Calculated properties

r²SCAN gives Pd₆As (space group P4/mmm) a net moment of 0.00 μB/atom.
r²SCAN predicts that Sc3MnC4 (space group Immm) has a net moment of 0.00 μB/atom.
r²SCAN gives BaMg5Sn2 (space group Immm) a net moment of 0.00 μB/atom.
r²SCAN predicts that strontium dialuminate (space group C2/c) has a net moment of 0.00 μB/atom.
r²SCAN predicts that Mn₄FeCo₃ (space group Immm) has a net moment of 0.00 μB/atom.
r²SCAN predicts that Ca₆N₃ClF₂ (space group P3̄m1) has a net moment of 0.00 μB/atom.
r2SCAN+rVV10 gives CuPt-ordered Ga₂AsP a net moment of 0.00 μB/atom.
r²SCAN gives La₃Sb₅O₁₂ (space group I4̄3m) a net moment of 0.00 μB/atom.
r²SCAN gives BaLaSi₂ (space group Cmcm) a net moment of 0.00 μB/atom.
r²SCAN predicts that Cu2SiS3 (space group Cmc21) has a net moment of 0.00 μB/atom.
r²SCAN gives CaFe2O4-type calcium gallate a net moment of 0.00 μB/atom.
r²SCAN gives PtTl2 (space group I4/mcm) a net moment of 0.00 μB/atom.
r²SCAN predicts that Ti3ZnN (space group Cmcm) has a net moment of 0.00 μB/atom.
r²SCAN gives Sc₄HfN₅ (space group Immm) a net moment of 0.00 μB/atom.
r²SCAN gives aluminum arsenate (space group P3₁21) a net moment of 0.00 μB/atom.
r²SCAN gives Hf₃AlC₂ MAX phase (space group P6₃/mmc) a net moment of 0.00 μB/atom.